r²SCAN predicts that orthorhombic HfScNO₂ (I2₁2₁2₁) has a calculated smallest direct gap of 3.146 eV.
SCAN predicts that orthorhombic ordered Mg₀.₅Cd₀.₅Se (Amm2) (+0.5% equibiaxial strain in (100)) has a calculated smallest direct gap of 1.789 eV.